DFT results

Compound	Space group	Theory	Remark	Energy of mixing from CaFe2SiP and CaRu2SiP in the I4mm structure [meV/atom]
CaFeRuSiP	Imm2, No. 44	revTPSS	doubtful: it includes the strain energy of another functional's geometry	29.58